{"compound": "low-cristobalite SiO2 (101) facet terminated by single silanols at 4.9/nm²", "system": "surface O atom (bonded to Si, and to Ni of the adsorbate; accepting an H bond from O; level with the adsorbate-free surface's top heavy atom) beside the adsorbed product of the step O-Ni(C5H5)* + H2S → O-Ni(SH)* + CpH (earlier: NiCp2 binds at O-H and loses Cp as CpH), adsorbed at a surface density of 0.61 × 10¹⁴ per cm²", "method": "PBEsol ΔSCF on r2SCAN+rVV10 geometries", "remark": "its lab check passed, but had no case like this; the product may have lower forms", "core-level O 1s binding energy (from the vacuum level of the adsorbate-free surface, calibrated to one measured line) [eV]": 536.81, "core-level O 1s binding-energy shift (relative to the substrate's own line) [eV]": -1.14}